DFT results

With r²SCAN-D4//ωB97X-D3(BJ), we obtain for the dissociation of gaseous Mo(CO)3(NH3) into Mo(CO)3 and NH3 (remark: not checked against measurements) a BDE at 0 K of 1.29 eV. Calculations on the gas-phase dissociation WO(OMe)2 → WO(OMe) + OCH3 with ωB97M-V//ωB97X-D3(BJ) (remark: not checked against measurements) yield a BDE at 0 K of 4.92 eV. Calculations on the gas-phase dissociation CoH(CO)4 → CoH(CO)3 + CO with ωB97M-V//ωB97X-D3(BJ) (remark: not checked against measurements) yield a BDE at 0 K of 1.35 eV. Calculations on the dissociation of gaseous GaH(NH2) into GaH and NH2 with CCSD(T)//ωB97X-D3(BJ) (remark: not checked against measurements) yield a BDE at 0 K of 2.16 eV. With r²SCAN-D4//ωB97X-D3(BJ), we obtain for the gas-phase dissociation ZrCl3(NMe2) → ZrCl2(NMe2) + Cl (remark: not checked against measurements) a BDE at 0 K of 5.02 eV. With r²SCAN-D4//ωB97X-D3(BJ), we obtain for the gas-phase dissociation AlCl3(SMe2) → AlCl3 + Me2S (remark: not checked against measurements) a BDE at 0 K of 1.30 eV. Calculations on PClBr2 → PClBr + Br (gas phase) with PBE0-D3(BJ)//ωB97X-D3(BJ) (remark: not checked against measurements) yield a BDE at 0 K of 2.59 eV. Calculations on Si(O)HBr → SiHBr + O (gas phase) with B2GP-PLYP-D3(BJ)//ωB97X-D3(BJ) (remark: not checked against measurements) yield a BDE at 0 K of 6.02 eV. With PBE0-D3(BJ)//ωB97X-D3(BJ), we obtain for the dissociation of gaseous ZrF2(NH2) into ZrF2 and NH2 (remark: not checked against measurements; a ground state's spin is unsure) a BDE at 0 K of 4.51 eV. Calculations on the gas-phase dissociation Sn(NEtMe) → Sn + NEtMe with PBE0-D3(BJ)//ωB97X-D3(BJ) (remark: not checked against measurements; an atom's spin-orbit lowering may be too small) yield a BDE at 0 K of 2.42 eV. With r²SCAN-D4//ωB97X-D3(BJ), we obtain for the gas-phase dissociation VMe3 → VMe2 + CH3 (remark: not checked against measurements) a BDE at 0 K of 2.24 eV. Calculations on the gas-phase dissociation CrOF4 → CrF4 + O with ωB97M-V//ωB97X-D3(BJ) (remark: not checked against measurements; the double hybrid and the other functionals disagree) yield a BDE at 0 K of 1.06 eV. With ωB97M-V//ωB97X-D3(BJ), we obtain for the gas-phase dissociation BMe2(CH2tBu) → BMe2 + CH2tBu (remark: not checked against measurements) a BDE at 0 K of 4.32 eV. Calculations on the gas-phase dissociation Si(OMe)3(OPh) → Si(OMe)2(OPh) + OCH3 with B2GP-PLYP-D3(BJ)//ωB97X-D3(BJ) (remark: not checked against measurements) yield a BDE at 0 K of 5.32 eV. With CCSD(T)//ωB97X-D3(BJ), we obtain for the gas-phase dissociation MgCp(SH) → MgCp + SH (remark: not checked against measurements) a BDE at 0 K of 3.65 eV. Calculations on ReI5 → ReI4 + I (gas phase) with r²SCAN-D4//ωB97X-D3(BJ) (remark: not checked against measurements) yield a BDE at 0 K of 1.54 eV. Calculations on MoCl2(NH2) → MoCl(NH2) + Cl (gas phase) with PBE0-D3(BJ)//ωB97X-D3(BJ) (remark: not checked against measurements) yield a BDE at 0 K of 4.19 eV. With B2GP-PLYP-D3(BJ)//ωB97X-D3(BJ), we obtain for the gas-phase dissociation ZnCpCl → ZnCl + Cp (remark: not checked against measurements) a BDE at 0 K of 2.92 eV. With B2GP-PLYP-D3(BJ)//ωB97X-D3(BJ), we obtain for TiCl3 → TiCl2 + Cl (gas phase) (remark: not checked against measurements) a BDE at 0 K of 4.47 eV. Calculations on the loss of one In atom from In(OH) to give OH in the gas phase with ωB97M-V//ωB97X-D3(BJ) (remark: not checked against measurements) yield a BDE at 0 K of 3.99 eV. Calculations on BiCl2 → BiCl + Cl (gas phase) with CCSD(T)//ωB97X-D3(BJ) (remark: not checked against measurements) yield a BDE at 0 K of 2.65 eV. With r²SCAN-D4//ωB97X-D3(BJ), we obtain for SiH(OH)2 → Si(OH)2 + H (gas phase) (remark: not checked against measurements) a BDE at 0 K of 1.95 eV. With ωB97M-V//ωB97X-D3(BJ), we obtain for the gas-phase dissociation SiH2(NEtMe) → SiH(NEtMe) + H (remark: not checked against measurements) a BDE at 0 K of 2.04 eV. Calculations on the gas-phase dissociation MoCp(OH) → MoCp + OH with B2GP-PLYP-D3(BJ)//ωB97X-D3(BJ) (remark: not checked against measurements) yield a BDE at 0 K of 5.52 eV. Calculations on HfI2 → HfI + I (gas phase) with ωB97M-V//ωB97X-D3(BJ) (remark: not checked against measurements; includes a large, rough spin-orbit shift; spin-contaminated) yield a BDE at 0 K of 3.72 eV. With CCSD(T)//ωB97X-D3(BJ), we obtain for the gas-phase atomization of IrI to Ir + I (remark: not checked against measurements; includes a large, rough spin-orbit shift) a BDE at 0 K of 2.56 eV. With ωB97M-V//ωB97X-D3(BJ), we obtain for the gas-phase dissociation WCl5(NH2) → WCl4(NH2) + Cl (remark: not checked against measurements) a BDE at 0 K of 1.70 eV. Calculations on the gas-phase dissociation TMDSO → CH3SiH(O)CH3 + SiHMe2 (parent molecule: 1,1,3,3-tetramethyldisiloxane) with PBE0-D3(BJ)//ωB97X-D3(BJ) (remark: not checked against measurements) yield a BDE at 0 K of 5.48 eV. Calculations on the gas-phase dissociation GeCl2(NMe2) → GeCl(NMe2) + Cl with ωB97M-V//ωB97X-D3(BJ) (remark: not checked against measurements) yield a BDE at 0 K of 1.94 eV. With CCSD(T)//ωB97X-D3(BJ), we obtain for CH2BrI → CHBrI + H (gas phase) (remark: not checked against measurements) a BDE at 0 K of 4.10 eV. Calculations on GeCl2(OH) → GeCl(OH) + Cl (gas phase) with CCSD(T)//ωB97X-D3(BJ) (remark: not checked against measurements) yield a BDE at 0 K of 1.76 eV. With PBE0-D3(BJ)//ωB97X-D3(BJ), we obtain for the dissociation of gaseous Mo(CO)5(N2) into Mo(CO)5 and N2 (remark: not checked against measurements) a BDE at 0 K of 0.87 eV.